Simulation summary

| Compound | Space group | Functional | Remark | Enthalpy of mixing ΔH_mix from the P-3m1 end members Cs2PdNiH6 and Cs2PtNiH6 [meV per atom] |
|---|---|---|---|---|
| Cs4PdPtNi2H12 | C2/m | r2SCAN+rVV10 | doubtful: it includes the strain energy of another functional's geometry | 8.239 |